formula, system, method, remark, "W_sep for cleavage within the NiAl, interfacial NiAl layer left on the interface [J/m^2]"
the coincidence interface of NiAl(110) with O-terminated α-quartz SiO2(0001), "matched at 15:8 surface cells, rotated by 30°, SiO2 strained by 2.9% and 0.8%", r²SCAN+rVV10, not checked against measurements; an idealized interface; a lower structure may exist; the partner has distorted; the bare oxygen-rich face may have a lower form; its electronic or magnetic state is unsure, 3.80
coincidence interface of NiAl(110) with Si-terminated 3C-SiC(111), "matched at 10:14 surface cells, rotated by 10.9°, SiC strained by 1.4% and -0.6%", r²SCAN+rVV10, not checked against measurements; an idealized interface, 3.90